Calculated properties

TiWSi (titanium tungsten silicide) (Pnma) was studied in DFT-r2SCAN, where its incompressibility equals 208 GPa.

Within DFT-r2SCAN, the Sc-Mn-Ga compound ScMnGa (P6$_3$/mmc) is found to have a cell volume per atom of 17.6 Å³ per atom.